Compound  Space group  System  Functional  Result  experiment
monoclinic BiMn2CuSe4  Cm  +2% uniaxial strain along [010]  GGA-PBEsol  magnetization M 0.00 Bohr magnetons per atom  -
cubic Co  Fm-3m  -  GGA-PBEsol  D_calc 9.442 g/cm3; average nearest-neighbor distance ⟨dNN⟩ 2.447 Å; lattice constant a 3.461 Å; mean distance d_avg of the 12 nearest atoms from the Co site 2.447 Å  density = 8.79 g/cm³ (cubic, X-ray), a = 3.55 Å (fcc (β), 293 K)
ZnAl2S4  I-4  -  r²SCAN  calculated band gap 3.68 eV  ZnAl2S4 (spinel, Fd-3m): band gap = 3.42 eV
tetragonal Ru2BaP2  I4/mmm  -  SevenNet-0 (machine-learned potential)  cell volume per atom 20.4 Å³ per atom  -